First-principles data

Task: estimate the HSE06 result for Mn3Pt (P6_3/mmc, no. 194) (remark: doubtful: a missing or small moment may come from starting with too little spin, or none).
Answer: lowest optical phonon at the zone centre (negative if imaginary) 96.59 cm⁻¹

Q: What does r²SCAN-L give for Ca2PdN2 (I4/mmm, no. 139)?
A: The formation energy is -0.67 eV per atom.

Q: What does PBEsol give for HfTiCu (P4/nmm, no. 129)?
A: The phonon-limited resistivity at 300 K is 30.6 μΩ cm.

Q: What does PBEsol+DMFT give for ZrNi2Cu3 (P6/mmm, no. 191)?
A: The largest lasting moment of a d shell in the paramagnet is 0.043 μB, the largest instantaneous moment of a d shell is 1.001 μB and the mass enhancement of the quasiparticles is 1.135.

Task: estimate the LDA result for HfNb2C (Cmmm, no. 65).
Answer: density of states within about 0.2 eV of the Fermi level 0.554 states/eV per atom and mean Fermi velocity 3.382 10⁵ m/s

Task: estimate the MACE-MPA-0 (machine-learned potential) result for ScCuSeTe (R-3m, no. 166) (remark: without LO-TO splitting).
Answer: highest zone-center phonon 243 cm⁻¹

Q: What does HSE06 give for Sr3Sc4O9 (R-3, no. 148)?
A: The formation energy is -3.38 eV per atom.

Task: estimate the PBEsol+D3(BJ) result for Ag2Sb2O7 (C2/m, no. 12).
Answer: computed band gap 0.00 eV